Relaxed structures from a DFT study of interstitial O near the interface of amorphous Al2O3 on monolayer MoS2

They can include metastable forms and reference structures, such as a clean host or a free molecule. Learned potentials proposed many of the starting structures, and made any amorphous part.

A periodic cell (Al60H8Mo16O95S32, charge +1, net moment 1 μB), relaxed in r2SCAN+rVV10:
211
Lattice="12.6898 0 0 0 10.9897 0 0 0 19.6064" pbc="T T T"
S 7.007 0.973 1.422
S 10.201 0.966 1.426
S 5.423 3.719 1.429
S 8.598 3.687 1.375
S 11.808 3.683 1.389
S 0.727 6.487 1.381
S 3.858 6.472 1.432
S 6.985 6.482 1.388
S 10.194 6.481 1.376
S 5.426 9.221 1.442
S 8.581 9.241 1.385
S 11.794 9.244 1.413
S 0.67 0.983 1.522
S 3.854 0.976 1.455
S 2.262 3.718 1.474
S 2.3 9.218 1.467
Mo 8.571 5.532 2.903
Mo 11.825 5.537 2.898
Mo 10.19 8.352 2.925
Mo 2.277 0.063 3.02
Mo 5.44 0.061 3.001
Mo 8.597 0.06 2.971
Mo 11.776 0.051 3.01
Mo 0.672 2.822 3.032
Mo 3.856 2.807 3.012
Mo 7.024 2.805 2.973
Mo 10.197 2.818 2.956
Mo 2.273 5.565 2.986
Mo 5.439 5.553 2.982
Mo 0.671 8.297 2.97
Mo 3.868 8.286 3.01
Mo 7.03 8.299 2.969
S 10.201 6.464 4.313
S 7.032 0.983 4.544
S 10.179 0.996 4.528
S 5.454 3.724 4.55
S 8.613 3.741 4.508
S 11.758 3.771 4.516
S 0.66 6.464 4.517
S 7.049 6.461 4.517
S 2.253 9.189 4.53
S 8.618 9.215 4.522
S 11.764 9.194 4.536
S 0.672 0.979 4.581
S 3.868 0.973 4.565
S 2.271 3.745 4.569
S 3.862 6.455 4.56
S 5.461 9.21 4.553
O 10.194 6.447 5.79
H 2.337 9.984 6.585
H 8.802 6.29 6.897
H 9.512 1.493 7.128
H 3.645 1.726 7.307
O 2.667 2.03 7.34
O 11.795 2.938 7.325
O 2.704 10.284 7.43
O 0.084 0.043 7.831
O 5.124 1.431 7.781
O 12.081 6.015 7.761
O 10.952 8.584 7.777
O 9.901 1.078 7.904
O 8.868 6.321 7.865
O 1.171 8.303 7.877
O 7.053 3.949 8.056
O 4.263 4.182 8.118
Al 12.415 4.313 8.131
O 1.487 4.747 8.066
Al 1.774 0.703 8.203
Al 11.721 1.468 8.217
Al 10.613 6.939 8.215
Al 12.445 9.295 8.25
Al 1.185 6.55 8.332
O 3.135 6.97 8.341
Al 5.655 2.996 8.424
Al 2.609 3.453 8.462
Al 2.954 8.776 8.49
O 4.948 9.281 8.465
O 6.007 6.522 8.633
Al 5.571 0.005 8.705
Al 7.508 5.463 8.69
Al 4.355 5.804 8.796
O 7.24 0.468 9.128
O 0.89 2.143 9.178
Al 8.949 0.812 9.408
Al 5.934 8.117 9.41
O 2.761 0.492 9.662
O 11.976 4.249 9.869
O 10.519 6.649 9.941
O 11.29 1.339 9.978
O 0.665 6.724 10.041
O 12.45 9.33 10.046
O 5.643 2.773 10.22
O 3.013 3.157 10.159
O 9.765 10.433 10.188
O 7.298 8.741 10.283
O 2.574 9.054 10.261
O 7.996 5.593 10.387
O 5.267 10.943 10.513
Al 2.007 1.779 10.634
O 4.098 5.544 10.552
O 8.417 1.964 10.667
Al 12.14 2.717 10.718
Al 11.94 5.827 10.78
Al 11.567 10.678 10.835
Al 6.6 1.316 10.89
O 5.061 7.953 10.933
Al 1.016 8.242 10.954
Al 3.547 10.538 10.968
Al 4.39 3.834 11.13
Al 8.642 9.499 11.125
O 0.551 0.299 11.394
Al 9.341 6.554 11.365
Al 3.842 6.931 11.675
O 0.873 2.604 11.839
Al 6.044 9.329 11.791
Al 7.232 5.025 11.855
O 9.58 8.243 11.899
O 7.461 10.559 12.032
O 2.999 1.056 12.141
Al 9.224 2.526 12.1
O 10.938 2.954 12.063
O 10.656 5.646 12.141
O 2.187 7.33 12.178
O 5.712 4.354 12.325
O 0.296 5.085 12.264
O 12.474 7.815 12.341
O 4.33 9.759 12.444
O 11.043 10.233 12.527
O 6.266 1.671 12.659
O 8.101 3.715 12.735
O 3.272 3.755 12.655
O 8.151 6.202 12.809
Al 1.178 0.919 12.934
Al 1.405 3.811 13.111
Al 11.344 4.354 13.133
Al 10.981 8.514 13.085
O 9.222 1.204 13.238
Al 0.882 6.552 13.157
O 6.614 8.406 13.231
O 4.425 6.504 13.355
Al 3.619 2.088 13.629
Al 10.718 0.451 13.739
Al 7.482 0.634 13.656
Al 6.487 3.206 13.726
O 1.822 10.396 13.8
Al 3.562 10.195 13.902
Al 3.795 4.969 14.047
O 12.411 0.935 14.091
O 1.882 2.237 14.144
Al 8.508 5.127 14.167
O 1.968 5.255 14.167
Al 5.327 7.761 14.211
O 12.586 3.734 14.325
O 10.044 4.213 14.356
O 4.736 3.269 14.513
O 9.875 8.027 14.517
O 4.144 0.675 14.681
O 12.512 6.532 14.683
Al 7.9 8.523 14.792
O 7.363 10.289 14.84
O 7.275 2.004 14.861
O 6.951 4.642 14.86
O 12.119 9.127 14.9
O 4.062 8.863 14.959
Al 0.656 10.338 15.104
O 10.192 10.808 15.246
Al 0.307 2.22 15.401
O 6.443 7.618 15.544
Al 0.471 5.032 15.687
O 8.864 5.96 15.787
Al 10.526 6.522 15.811
O 4.053 5.25 15.851
Al 0.263 7.759 15.998
Al 10.323 3.742 16.076
Al 10.437 9.188 16.061
O 11.214 2.209 16.248
O 1.543 9.029 16.243
O 0.91 0.678 16.261
Al 4.843 3.717 16.281
Al 4.497 0.821 16.433
O 11.426 5.069 16.436
O 1.089 3.502 16.493
Al 3.287 8.905 16.538
O 8.659 9.008 16.473
Al 7.436 2.139 16.628
Al 7.504 4.896 16.65
O 1.384 6.396 16.641
Al 10.261 0.79 16.711
Al 7.481 10.395 16.683
O 3.772 2.396 16.849
O 8.752 3.517 16.825
O 11.323 7.748 16.801
O 6.148 0.7 16.92
O 6.321 3.472 17.103
Al 3.051 6 17.147
O 8.575 0.826 17.181
Al 5.985 7.465 17.235
O 3.427 10.57 17.223
O 4.049 7.528 17.363
O 10.987 10.383 17.513
Al 2.38 3.203 17.634
Al 1.769 0.153 17.678
O 6.729 6.036 17.737
O 6.362 9.177 17.731
H 11.764 10.272 18.09
O 3.02 4.671 18.244
H 5.805 9.636 18.369
O 1.915 1.731 18.559
O 0.773 10.2 18.731
H 0.865 9.248 18.789
H 1.332 1.753 19.338

A periodic cell (Al60H8Mo16O95S32, charge -1, net moment 1 μB), relaxed in r2SCAN+rVV10:
211
Lattice="12.6898 0 0 0 10.9897 0 0 0 19.6064" pbc="T T T"
S 6.646 1.638 1.436
S 9.837 1.632 1.442
S 5.062 4.386 1.444
S 8.237 4.352 1.392
S 11.445 4.351 1.401
S 3.498 7.137 1.446
S 6.623 7.149 1.407
S 9.833 7.146 1.398
S 0.364 7.154 1.398
S 8.22 9.905 1.405
S 11.423 9.906 1.434
S 0.306 1.649 1.536
S 3.496 1.643 1.47
S 1.9 4.386 1.486
S 1.935 9.885 1.49
S 5.07 9.888 1.454
Mo 8.205 6.194 2.919
Mo 11.468 6.198 2.914
Mo 9.822 9.017 2.948
Mo 1.918 0.734 3.034
Mo 5.08 0.728 3.013
Mo 8.233 0.725 2.985
Mo 11.407 0.717 3.023
Mo 0.308 3.49 3.039
Mo 3.494 3.475 3.022
Mo 6.659 3.469 2.985
Mo 9.839 3.486 2.968
Mo 1.91 6.234 2.999
Mo 5.077 6.217 2.996
Mo 0.301 8.961 2.989
Mo 3.51 8.95 3.019
Mo 6.672 8.965 2.984
S 9.837 7.123 4.324
S 9.814 1.664 4.539
S 8.252 4.402 4.519
S 11.399 4.435 4.526
S 0.3 7.13 4.532
S 6.684 7.127 4.53
S 1.893 9.858 4.54
S 8.253 9.882 4.54
S 0.309 1.646 4.589
S 3.508 1.642 4.575
S 6.669 1.649 4.556
S 1.908 4.412 4.577
S 5.091 4.389 4.56
S 3.5 7.122 4.569
S 5.099 9.877 4.563
S 11.404 9.864 4.553
O 9.816 7.071 5.805
H 1.99 10.645 6.583
H 8.429 6.929 6.884
H 9.079 1.892 7.036
H 3.233 2.352 7.307
O 11.429 3.55 7.344
O 2.266 2.656 7.372
O 2.313 10.919 7.457
O 10.561 9.206 7.74
O 4.747 2.059 7.809
O 11.709 6.63 7.777
O 12.381 0.669 7.86
O 9.489 1.663 7.877
O 8.478 6.956 7.857
O 0.78 8.928 7.906
O 6.665 4.577 8.064
O 3.877 4.806 8.141
Al 12.04 4.929 8.142
O 1.112 5.37 8.097
Al 1.374 1.329 8.237
Al 11.279 2.062 8.172
Al 10.235 7.584 8.184
Al 0.791 7.173 8.341
Al 12.024 9.903 8.265
Al 5.271 3.626 8.434
O 2.753 7.601 8.351
Al 2.221 4.071 8.499
Al 2.544 9.402 8.492
O 4.578 9.917 8.466
O 5.62 7.15 8.636
Al 5.198 0.633 8.715
Al 7.126 6.096 8.673
Al 3.969 6.433 8.801
O 6.869 1.099 9.152
O 0.535 2.791 9.233
Al 8.589 1.44 9.417
Al 5.553 8.748 9.402
O 2.388 1.121 9.683
O 10.892 1.968 9.938
O 11.61 4.858 9.882
O 10.145 7.258 9.922
O 0.294 7.341 10.061
O 12.063 9.938 10.054
O 9.397 0.077 10.2
O 5.285 3.412 10.235
O 2.663 3.779 10.188
O 6.918 9.377 10.272
O 2.204 9.675 10.271
O 7.616 6.223 10.374
O 4.897 0.573 10.529
O 3.722 6.184 10.565
Al 1.646 2.405 10.673
O 8.057 2.605 10.663
Al 11.822 3.3 10.693
Al 11.241 0.324 10.834
Al 11.562 6.437 10.765
Al 6.241 1.95 10.89
O 4.688 8.591 10.931
Al 0.617 8.883 10.947
Al 3.167 0.17 10.974
Al 4.027 4.473 11.143
Al 8.266 10.13 11.109
Al 8.973 7.173 11.335
O 0.172 0.979 11.408
Al 3.454 7.585 11.672
Al 6.868 5.652 11.846
Al 5.67 9.976 11.776
O 0.535 3.285 11.864
O 9.2 8.865 11.872
O 7.096 0.209 12.024
Al 8.879 3.158 12.089
O 10.6 3.558 12.055
O 10.274 6.255 12.128
O 2.647 1.698 12.164
O 1.802 7.976 12.192
O 5.349 4.994 12.335
O 12.606 5.739 12.288
O 12.091 8.461 12.365
O 3.953 10.381 12.451
O 10.675 10.868 12.53
O 5.909 2.309 12.66
O 7.748 4.347 12.72
O 2.912 4.411 12.675
O 7.787 6.833 12.792
Al 0.785 1.581 12.936
Al 1.043 4.468 13.124
Al 10.991 4.969 13.117
Al 10.581 9.15 13.051
O 8.86 1.839 13.23
Al 0.496 7.206 13.172
O 6.255 9.053 13.214
O 4.056 7.161 13.351
Al 3.247 2.736 13.647
Al 10.358 1.088 13.742
Al 7.126 1.275 13.65
Al 6.125 3.843 13.731
O 1.45 0.064 13.797
Al 3.188 10.85 13.901
Al 3.434 5.624 14.048
O 12.039 1.589 14.109
Al 8.163 5.756 14.143
O 1.518 2.886 14.166
O 1.6 5.912 14.181
Al 4.966 8.422 14.198
O 12.226 4.378 14.341
O 9.69 4.826 14.345
O 4.376 3.911 14.528
O 9.504 8.685 14.494
O 3.78 1.321 14.688
O 12.129 7.179 14.71
O 6.607 5.28 14.841
Al 7.545 9.168 14.785
O 6.996 10.931 14.834
O 6.921 2.643 14.858
O 3.726 9.531 14.962
O 11.744 9.788 14.959
Al 0.314 10.964 15.121
O 9.813 0.469 15.249
Al 12.638 2.857 15.415
O 6.084 8.266 15.529
Al 0.105 5.669 15.702
O 3.699 5.909 15.838
O 8.522 6.595 15.756
Al 10.188 7.151 15.797
Al 12.588 8.407 16.036
Al 9.962 4.371 16.072
Al 10.082 9.831 16.058
O 1.221 9.632 16.164
O 0.558 1.314 16.274
O 10.854 2.843 16.267
Al 4.455 4.367 16.303
Al 4.133 1.461 16.439
O 11.061 5.693 16.442
O 0.727 4.141 16.513
Al 2.939 9.554 16.538
O 8.296 9.649 16.461
Al 7.07 2.777 16.625
Al 7.146 5.533 16.625
Al 7.118 0.044 16.68
Al 9.9 1.421 16.724
O 1.013 7.024 16.663
O 8.387 4.155 16.813
O 10.941 8.375 16.808
O 5.786 1.342 16.912
O 3.398 3.03 16.852
O 5.955 4.114 17.082
Al 2.693 6.65 17.141
O 3.059 0.226 17.229
O 8.209 1.465 17.182
Al 5.627 8.104 17.221
O 3.696 8.17 17.35
O 10.614 0.017 17.514
Al 1.412 0.818 17.704
Al 2.018 3.844 17.657
O 6.373 6.672 17.704
O 5.997 9.813 17.72
H 11.396 10.851 18.081
O 2.716 5.304 18.21
H 5.526 10.224 18.455
O 1.559 2.384 18.584
O 0.37 10.777 18.594
H 0.65 10.161 19.274
H 1.01 2.385 19.394

A periodic cell (Al60H8Mo16O95S32), relaxed in r2SCAN+rVV10:
211
Lattice="12.6898 0 0 0 10.9897 0 0 0 19.6064" pbc="T T T"
S 4.625 0.976 1.438
S 7.797 0.981 1.439
S 10.958 0.972 1.444
S 6.215 3.736 1.419
S 9.365 3.736 1.417
S 3.078 3.76 1.4
S 1.475 6.529 1.425
S 4.627 6.492 1.427
S 7.791 6.484 1.428
S 10.94 6.512 1.409
S 6.206 9.227 1.443
S 9.376 9.239 1.435
S 1.474 0.939 1.462
S 12.535 3.753 1.452
S 3.045 9.23 1.458
S 12.554 9.215 1.485
Mo 1.507 2.815 2.94
Mo 3.051 0.065 3.018
Mo 6.212 0.07 3
Mo 9.38 0.069 3.007
Mo 12.546 0.077 3.01
Mo 4.633 2.825 2.98
Mo 7.792 2.824 2.986
Mo 10.932 2.804 2.986
Mo 3.042 5.576 2.981
Mo 6.204 5.562 2.985
Mo 9.385 5.563 2.98
Mo 12.558 5.634 2.953
Mo 1.464 8.317 3.024
Mo 4.63 8.309 3.008
Mo 7.796 8.319 2.988
Mo 10.945 8.312 3.004
S 12.6 3.764 4.388
S 1.449 1.023 4.531
S 3.048 3.742 4.527
S 6.207 3.734 4.547
S 7.795 6.478 4.531
S 10.965 6.474 4.542
S 4.635 1 4.559
S 7.791 0.994 4.558
S 10.959 0.999 4.57
S 9.375 3.737 4.55
S 1.449 6.478 4.559
S 4.624 6.471 4.555
S 3.051 9.227 4.583
S 6.217 9.228 4.561
S 9.367 9.227 4.563
S 12.539 9.232 4.569
O 0.045 3.801 5.845
H 1.633 10.771 6.578
H 8.139 6.973 6.792
H 8.927 2.515 7.276
O 2.025 0.067 7.412
H 3.027 2.509 7.351
O 2.047 2.805 7.359
O 10.803 3.826 7.527
O 11.366 6.838 7.746
O 10.269 9.381 7.665
O 12.084 0.86 7.824
O 4.477 2.231 7.778
O 8.256 7.075 7.752
O 9.213 1.835 7.899
O 0.474 9.108 7.891
O 6.361 4.764 8.039
O 3.558 4.979 8.124
O 0.762 5.551 8.101
Al 1.098 1.498 8.168
Al 11.674 5.139 8.167
Al 9.941 7.8 8.236
Al 11.72 10.1 8.231
Al 11.046 2.296 8.27
Al 0.483 7.354 8.337
O 2.449 7.769 8.318
Al 4.962 3.81 8.42
Al 1.879 4.234 8.461
Al 2.25 9.565 8.481
O 4.278 10.084 8.452
Al 6.847 6.278 8.647
O 5.332 7.327 8.616
Al 4.889 0.802 8.707
Al 3.666 6.605 8.782
O 0.199 2.964 9.092
O 6.548 1.267 9.157
Al 8.261 1.617 9.403
Al 5.252 8.921 9.402
O 2.058 1.294 9.646
O 11.285 5.114 9.922
O 9.804 7.5 9.949
O 10.637 2.166 10.036
O 12.656 7.546 10.044
O 11.735 10.123 10.018
O 9.089 0.271 10.19
O 4.942 3.587 10.212
O 2.286 3.943 10.163
O 6.617 9.55 10.273
O 1.899 9.849 10.251
O 7.31 6.415 10.354
O 4.564 0.752 10.514
O 3.386 6.364 10.539
Al 1.245 2.556 10.62
O 7.725 2.795 10.648
Al 10.953 0.507 10.841
Al 11.392 3.59 10.771
Al 11.236 6.693 10.809
Al 5.905 2.128 10.878
O 4.38 8.759 10.926
Al 0.303 9.088 10.928
Al 2.83 0.366 10.961
Al 3.661 4.643 11.112
Al 7.951 10.337 11.112
O 12.625 1.095 11.387
Al 8.623 7.4 11.365
Al 3.127 7.764 11.655
O 0.153 3.452 11.832
Al 6.517 5.844 11.816
Al 5.338 10.159 11.775
O 8.866 9.083 11.913
O 6.757 0.398 12.018
O 2.311 1.889 12.146
Al 8.504 3.356 12.094
O 10.203 3.816 12.094
O 9.935 6.507 12.158
O 1.477 8.167 12.178
O 4.998 5.175 12.299
O 12.262 5.935 12.286
O 11.76 8.642 12.333
O 3.615 10.564 12.438
O 10.368 0.075 12.522
O 5.57 2.499 12.644
O 2.552 4.601 12.649
O 7.386 4.55 12.723
O 7.414 7.032 12.779
Al 0.463 1.752 12.922
Al 0.686 4.65 13.099
Al 10.622 5.217 13.15
Al 10.275 9.35 13.086
O 8.51 2.031 13.225
Al 0.175 7.399 13.163
O 5.907 9.245 13.226
O 3.713 7.339 13.343
Al 6.772 1.469 13.645
Al 2.896 2.923 13.617
Al 10.01 1.281 13.725
Al 5.771 4.04 13.707
O 1.113 0.25 13.806
Al 2.849 0.048 13.887
Al 3.074 5.808 14.034
O 11.694 1.78 14.082
O 1.164 3.078 14.139
Al 7.776 5.974 14.151
O 1.251 6.094 14.168
Al 4.607 8.606 14.195
O 11.862 4.574 14.329
O 9.316 5.07 14.362
O 4.021 4.102 14.496
O 9.154 8.86 14.514
O 3.432 1.513 14.674
O 11.793 7.371 14.686
O 6.635 0.139 14.83
O 6.563 2.845 14.85
O 6.226 5.479 14.847
Al 7.175 9.361 14.783
O 11.389 9.967 14.904
O 3.362 9.715 14.957
Al 12.641 0.165 15.105
O 9.461 0.652 15.226
Al 12.277 3.05 15.388
O 5.718 8.452 15.534
Al 12.435 5.865 15.685
O 3.33 6.08 15.841
O 8.127 6.81 15.775
Al 9.796 7.359 15.802
Al 12.227 8.59 16.012
Al 9.599 4.577 16.074
Al 9.71 10.024 16.055
O 10.487 3.042 16.241
O 0.841 9.832 16.177
O 0.187 1.507 16.259
Al 4.123 4.549 16.261
Al 3.77 1.65 16.424
O 10.697 5.905 16.435
O 0.363 4.332 16.487
Al 2.565 9.741 16.526
O 7.927 9.848 16.463
Al 6.713 2.983 16.616
Al 6.778 5.744 16.641
Al 6.753 0.248 16.669
Al 9.536 1.618 16.694
O 0.653 7.217 16.653
O 3.051 3.228 16.831
O 8.026 4.363 16.822
O 10.589 8.579 16.797
O 5.421 1.543 16.911
O 5.597 4.315 17.091
Al 2.326 6.83 17.139
O 2.689 0.418 17.227
O 7.848 1.667 17.163
Al 5.257 8.305 17.224
O 3.323 8.358 17.349
O 10.236 0.217 17.504
Al 1.665 4.037 17.61
Al 1.033 1.004 17.694
O 6.009 6.882 17.735
O 5.617 10.026 17.709
H 11.051 0.083 18.034
O 2.304 5.495 18.232
H 5.064 10.498 18.342
O 12.647 0.014 18.588
O 1.185 2.586 18.557
H 0.139 10.259 19.166
H 0.584 2.72 19.308

A periodic cell (Al60H8Mo16O95S32), relaxed in r2SCAN+rVV10:
211
Lattice="12.6898 0 0 0 10.9897 0 0 0 19.6064" pbc="T T T"
S 0.313 7.171 1.45
S 3.495 7.15 1.439
S 3.495 1.639 1.461
S 6.66 1.623 1.476
S 0.284 1.69 1.542
S 9.809 1.68 1.52
S 1.867 4.394 1.486
S 5.059 4.382 1.455
S 8.219 4.427 1.54
S 11.394 4.427 1.508
S 6.681 7.119 1.538
S 1.93 9.893 1.487
S 5.109 9.865 1.493
S 8.259 9.876 1.528
S 11.399 9.921 1.501
S 9.772 7.142 1.703
Mo 5.067 0.72 3.032
Mo 1.909 0.751 3.027
Mo 6.619 3.442 3.04
Mo 3.472 3.474 3.019
Mo 1.915 6.245 2.999
Mo 5.031 6.213 3.025
Mo 0.319 8.995 3.024
Mo 3.505 8.962 3.028
Mo 8.227 0.726 3.066
Mo 11.421 0.764 3.061
Mo 0.295 3.515 3.076
Mo 9.812 3.511 3.089
Mo 11.499 6.254 3.077
Mo 6.667 8.958 3.094
Mo 9.877 9.062 3.123
Mo 8.138 6.172 3.201
S 1.912 9.892 4.549
S 3.487 1.649 4.578
S 6.624 1.623 4.61
S 0.332 1.677 4.615
S 9.82 1.662 4.617
S 8.148 4.274 4.641
S 1.911 4.425 4.588
S 5.031 4.374 4.588
S 11.408 4.448 4.623
S 3.468 7.137 4.583
S 6.5 7.126 4.638
S 0.421 7.167 4.6
S 5.057 9.893 4.612
S 11.493 9.984 4.638
S 8.243 9.897 4.66
S 10.362 7.45 4.869
O 9.01 6.67 5.089
H 1.982 10.618 6.58
H 8.535 6.741 6.766
H 9.137 2.016 7.089
H 3.26 2.342 7.302
O 2.287 2.646 7.347
O 11.417 3.539 7.341
O 2.333 10.903 7.438
O 11.687 6.608 7.719
O 8.591 6.857 7.74
O 10.579 9.171 7.687
O 12.4 0.651 7.834
O 4.76 2.048 7.777
O 9.527 1.666 7.896
O 0.795 8.911 7.864
O 6.682 4.57 8.022
O 3.891 4.797 8.114
Al 12.039 4.918 8.132
O 1.11 5.358 8.065
Al 1.396 1.314 8.214
Al 11.333 2.061 8.208
Al 10.261 7.575 8.225
Al 12.038 9.888 8.232
Al 0.816 7.161 8.312
O 2.776 7.584 8.319
Al 5.289 3.616 8.409
O 4.594 9.9 8.446
Al 2.233 4.065 8.473
Al 2.573 9.387 8.473
Al 7.18 6.085 8.621
O 5.664 7.144 8.6
Al 5.203 0.622 8.698
Al 4.004 6.424 8.774
O 6.873 1.086 9.128
O 0.528 2.767 9.191
Al 8.59 1.418 9.407
Al 5.579 8.736 9.387
O 2.406 1.114 9.659
O 11.609 4.865 9.87
O 10.152 7.269 9.936
O 10.928 1.951 9.969
O 0.294 7.331 10.02
O 12.066 9.917 10.017
O 9.411 0.061 10.184
O 5.288 3.397 10.205
O 2.651 3.767 10.164
O 2.216 9.663 10.242
O 7.644 6.213 10.334
O 6.943 9.36 10.261
O 4.904 0.559 10.511
O 3.74 6.171 10.533
Al 1.635 2.382 10.649
O 8.06 2.589 10.649
Al 11.801 3.321 10.706
Al 11.27 0.303 10.827
Al 11.576 6.442 10.777
Al 6.242 1.937 10.873
O 4.705 8.574 10.91
Al 0.63 8.872 10.918
Al 3.172 0.16 10.959
Al 4.025 4.457 11.116
Al 8.283 10.123 11.108
Al 8.974 7.175 11.345
O 0.225 0.92 11.395
Al 3.471 7.566 11.65
O 0.524 3.257 11.844
Al 6.873 5.634 11.802
Al 5.678 9.96 11.766
O 9.21 8.862 11.886
O 7.099 0.195 12.013
O 2.654 1.684 12.149
Al 8.873 3.146 12.078
O 10.587 3.567 12.052
O 10.281 6.261 12.13
O 1.814 7.956 12.156
O 5.354 4.979 12.3
O 12.614 5.723 12.264
O 12.101 8.438 12.327
O 3.956 10.364 12.435
O 10.694 10.857 12.516
O 5.909 2.298 12.641
O 2.912 4.398 12.649
O 7.745 4.338 12.701
O 7.774 6.82 12.764
Al 0.801 1.555 12.923
Al 1.044 4.45 13.102
Al 10.983 4.971 13.118
Al 0.513 7.191 13.146
Al 10.609 9.14 13.056
O 8.861 1.826 13.218
O 6.253 9.04 13.21
O 4.059 7.142 13.334
Al 7.123 1.265 13.636
Al 3.251 2.722 13.625
Al 10.361 1.077 13.722
Al 6.125 3.836 13.705
O 1.459 0.048 13.809
Al 3.196 10.838 13.889
Al 3.43 5.609 14.031
O 12.045 1.572 14.093
O 1.52 2.875 14.145
Al 8.147 5.753 14.127
O 1.603 5.895 14.159
Al 4.958 8.405 14.188
O 12.224 4.37 14.321
O 9.677 4.829 14.335
O 4.376 3.902 14.501
O 9.514 8.663 14.496
O 3.786 1.31 14.675
O 12.146 7.173 14.678
O 6.918 2.637 14.84
O 6.594 5.272 14.828
Al 7.534 9.158 14.775
O 6.995 10.923 14.822
O 11.756 9.769 14.914
O 3.7 9.505 14.95
Al 0.297 10.974 15.11
O 9.823 0.454 15.23
Al 12.636 2.856 15.396
O 6.074 8.258 15.523
Al 0.105 5.667 15.677
O 8.502 6.594 15.745
O 3.691 5.89 15.831
Al 10.165 7.157 15.785
Al 12.586 8.397 16.002
Al 10.078 9.823 16.046
Al 9.957 4.373 16.058
O 10.849 2.843 16.242
O 1.185 9.658 16.237
O 0.547 1.316 16.266
Al 4.468 4.352 16.269
Al 4.13 1.454 16.427
O 11.056 5.701 16.416
O 0.723 4.139 16.491
Al 2.926 9.544 16.529
O 8.295 9.643 16.451
Al 7.07 2.774 16.607
Al 7.139 5.532 16.617
O 1.017 7.027 16.636
Al 7.116 0.04 16.666
Al 9.897 1.422 16.696
O 3.402 3.029 16.836
O 8.385 4.154 16.804
O 10.949 8.376 16.791
O 5.784 1.336 16.904
O 5.955 4.108 17.073
Al 2.689 6.635 17.131
O 3.058 0.217 17.222
O 8.209 1.461 17.161
Al 5.62 8.098 17.215
O 3.687 8.162 17.347
O 10.62 0.025 17.497
Al 2.014 3.836 17.633
Al 1.4 0.791 17.687
O 6.367 6.668 17.706
O 5.997 9.809 17.712
H 11.395 10.895 18.078
O 2.675 5.303 18.221
H 5.478 10.25 18.394
O 1.556 2.37 18.562
O 0.374 10.849 18.716
H 0.532 9.928 18.929
H 0.999 2.385 19.363
